Calculated properties

| formula | case | method | remark | indium-115 quadrupolar coupling C_Q [MHz] |
|---|---|---|---|---|
| amorphous phase of In-Ga-Zn-O with 5:1:3 cation stoichiometry | In atom (bonded to 5 O; 2.84 Å from the defect) at an O vacancy (charge 0; the missing O was bonded to 3 In and 1 Zn; nearest metals Zn at 1.7 Å, In at 2.0 Å, In at 2.2 Å, In at 2.8 Å and Zn at 3.0 Å) | LAK on r2SCAN geometries | such values missed their lab check, which had only other elements; a learned potential made the glass; it may ionize in a larger cell | -303 |
| amorphous ternary oxide containing indium and gallium in a mole ratio of 3 to 1 | In atom (bonded to 6 O; 3.68 Å from the defect) at an O vacancy (charge 0; the missing O was bonded to 2 In and 1 Ga; nearest metals In at 1.6 Å, Ga at 1.6 Å, In at 2.3 Å, In at 3.2 Å and Ga at 3.5 Å) | HSE06 on r2SCAN geometries | such values missed their lab check, which had only other elements; a learned potential made the glass | -380 |